Platinum on a lattice site in Si (q = -1, S = 1/2, approximately C1 symmetry) was studied in HSE06 (remark: not the lowest state that a search found; the ground state is unsure), where its net spin on all the Pt atoms equals 0.24 electrons and its net spin on all the Si atoms equals 0.76 electrons.